| Compound | Space group | System | Theory | Remark | Result |
|---|---|---|---|---|---|
| ruthenium | P6_3/mmc | interstitial F atom at a coherent twin interface on the (10-12) plane | RPBE on r2SCAN geometries | not checked against measurements | ΔE_seg, most favourable site in the fault, negative values favouring segregation -1.926 eV |
| aluminum | Fm-3m | Co substituting for Al at the unstable stacking fault for 1/6[11-2] slip on (111) | RPBE on r2SCAN geometries | not checked against measurements | ΔE_seg (site adjacent to the fault plane, nearest position, negative = segregation favored) 0.039 eV; minimum segregation energy among sites near the fault, negative if attractive -0.044 eV |
| copper | Fm-3m | Ta substituting for Cu at the unstable stacking fault for 1/6[11-2] slip on (111) | RPBE on r2SCAN geometries | not checked against measurements | ΔE_seg (site adjacent to the fault plane, nearest position, negative = segregation favored) -0.030 eV |
| zinc oxide | P6_3mc | V_O at the I1 basal-plane stacking fault on (0001), q = 0 | HSE06 on r2SCAN geometries | not checked against measurements | ΔE_seg (site adjacent to the fault plane, nearest position, negative = segregation favored) -0.005 eV |